DFT results

Task: estimate the r2SCAN result for a (1 0 0) slab of ordered Mg0.5Zn0.5S (No. 62) (9.4 Å thick layer).
Answer: surface formation energy 0.4 J/m^2

Q: What does PBEsol give for a (11-20) slab of Sb1 Te1 Y2 (No. 166) (6.5 Å thick layer)?
A: The surface formation energy is 1.0 J/m^2.

Q: What does r2SCAN+D3(BJ) give for a (11-20) slab of Al2 Ga1 N2 P1 (No. 156) (5.0 Å thick layer)?
A: The surface formation energy is 1.3 J/m^2.

Q: What does PET-MAD-S 1.6 (machine-learned potential) give for a (10-10) slab of N3 Y1 Zr2 (No. 164) (14.2 Å thick layer)?
A: The surface formation energy is 2.8 J/m^2.

Task: estimate the rigid-ion Morse (force field) result for a (1 1 0) slab of ordered Zr0.5Ti0.5O2 (No. 109) (7.1 Å thick layer).
Answer: surface formation energy 2.1 J/m^2

Task: estimate the PET-OMat-S+D3(BJ) (machine-learned potential) result for a (11-20) slab of ordered ZnSe0.6Te0.4 (No. 160) (6.2 Å thick layer).
Answer: surface formation energy 0.5 J/m^2

Q: What does LDA give for a (1 0 0) slab of Al1 Ga2 N2 P1 (No. 44) (10.2 Å thick layer) (remark: doubtful: it includes the strain energy of another functional's geometry)?
A: The surface formation energy is 1.1 J/m^2.

Task: estimate the EAM (force field) result for a (11-20) slab of Cu5 Ni1 Pt2 (No. 160) (3.9 Å thick layer).
Answer: surface formation energy 2.2 J/m^2

Q: What does PBEsol give for a (1 0 0) slab of C3 Si2 W1 (No. 119) (6.2 Å thick layer)?
A: The surface formation energy is 2.0 J/m^2.

Q: What does r2SCAN give for a (1 1 0) slab of Fe1 Ga1 Zr4 (No. 124) (13.7 Å thick layer)?
A: The surface formation energy is 1.6 J/m^2.

Task: estimate the HSE06 result for a (11-20) slab of Au2 Mg1 Sc1 Si2 (No. 187) (6.3 Å thick layer) (remark: doubtful: it includes the strain energy of another functional's geometry).
Answer: surface formation energy 1.4 J/m^2

Task: estimate the HSE06 result for a (1 1 0) slab of Al2 Sc3 Zn1 (No. 123) (4.6 Å thick layer) (remark: doubtful: it includes the strain energy of another functional's geometry).
Answer: surface formation energy 1.4 J/m^2

Q: What does PBEsol give for a (1 1 0) slab of Nb1 Ni1 Sn1 (No. 216) (10.5 Å thick layer)?
A: The surface formation energy is 1.6 J/m^2.

Task: estimate the HSE06 result for a (11-20) slab of Ag2 Ga1 In1 Y4 (No. 166) (12.8 Å thick layer) (remark: doubtful: it includes the strain energy of another functional's geometry).
Answer: surface formation energy 1.1 J/m^2

Q: What does r2SCAN+SOC give for the (10-10) surface of Ca3PtAl3Sn2 (P-62m) (18.8 Å film) (remark: doubtful: it includes the strain energy of another functional's geometry)?
A: The surface formation energy is 0.9 J/m^2.

Q: What does r2SCAN give for a (0 0 1) slab of Al6 Ta1 (No. 139) (14.3 Å thick layer)?
A: The surface formation energy is 1.2 J/m^2.

Task: estimate the PET-MAD-S 1.6 (machine-learned potential) result for a (0 1 0) slab of Mg1 P1 Pd3 (No. 11) (7.8 Å thick layer).
Answer: surface formation energy 1.1 J/m^2

Task: estimate the HSE06 result for a (1 1 1) slab of Ba2 H6 Os1 (No. 225) (9.2 Å thick layer).
Answer: surface formation energy 0.4 J/m^2

Task: estimate the r2SCAN result for a (1 0 0) slab of Ge1 Hf1 Ta1 (No. 129) (9.5 Å thick layer).
Answer: surface formation energy 2.5 J/m^2

Q: What does PBEsol give for a (1 0 0) slab of H1 K1 Sn1 (No. 40) (11.7 Å thick layer)?
A: The surface formation energy is 0.4 J/m^2.

Q: What does HISS give for a (11-20) slab of Cr1 Fr1 Se2 (No. 166) (5.8 Å thick layer) (remark: doubtful: it includes the strain energy of another functional's geometry)?
A: The surface formation energy is 0.4 J/m^2.

Task: estimate the HSE06 result for a (1 1 0) slab of barium vanadium sulfide (No. 36) (23.0 Å thick layer) (remark: doubtful: it includes the strain energy of another functional's geometry).
Answer: surface formation energy 0.3 J/m^2

Q: What does WC give for the (010) surface of Ca3Pt4Ga2 (C2/m) (4.2 Å film) (remark: doubtful: it includes the strain energy of another functional's geometry)?
A: The surface formation energy is 1.2 J/m^2.

Q: What does r2SCAN+D3(BJ) give for a (0 0 1) slab of Ag1 S8 V4 (No. 119) (14.4 Å thick layer) (remark: doubtful: the reference from which the result counts may be unsound)?
A: The surface formation energy is -0.1 J/m^2.

Task: estimate the vdW-DF3-opt2 result for a (1 1 0) slab of Pb1 Se2 Sr1 (No. 123) (9.2 Å thick layer) (remark: doubtful: it includes the strain energy of another functional's geometry).
Answer: surface formation energy 0.4 J/m^2

Task: estimate the r2SCAN result for a (11-20) slab of potassium hexafluoroosmate(V) (No. 148) (11.3 Å thick layer).
Answer: surface formation energy 0.1 J/m^2

Q: What does SevenNet-0 (machine-learned potential) give for a (1 1 0) slab of Fe2 Mg1 Sc3 (No. 123) (11.0 Å thick layer)?
A: The surface formation energy is 1.0 J/m^2.

Task: estimate the BEEF-vdW result for a (1 1 0) slab of Ge1 La1 Rh1 (No. 109) (6.1 Å thick layer) (remark: doubtful: it includes the strain energy of another functional's geometry).
Answer: surface formation energy 1.0 J/m^2

Q: What does r2SCAN give for a (0 0 1) slab of Co1 Ge2 Y1 (No. 63) (6.1 Å thick layer) (remark: doubtful: it includes the strain energy of another functional's geometry)?
A: The surface formation energy is 1.2 J/m^2.

Task: estimate the HISS result for a (0 1 0) slab of Al2 Ga3 N2 P3 (No. 8) (3.6 Å thick layer) (remark: doubtful: it includes the strain energy of another functional's geometry).
Answer: surface formation energy 0.7 J/m^2

Q: What does PBEsol give for the (110) surface of RuPt5 (P4/mmm) (5.8 Å film)?
A: The surface formation energy is 2.4 J/m^2.

Q: What does HSE06 give for a (0 1 0) slab of Hf1 Pd1 Si1 (No. 11) (3.9 Å thick layer) (remark: doubtful: it includes the strain energy of another functional's geometry)?
A: The surface formation energy is 2.2 J/m^2.